Computed values

Task: estimate the PBEsol result for Pd4 cluster on Rh(111) (lowest-energy 3D or upright configuration).
Answer: shortest Pd-Pd distance in the cluster 2.57 Å, minimum distance to surface Rh atoms 2.58 Å, Q<sub>Bader</sub> of the cluster -0.10 e, sum of the Hirshfeld spin moments of the cluster atoms 0.0 Bohr magnetons and cluster–substrate binding energy excluding the relaxation of the detached cluster (positive = bound) 7.42 eV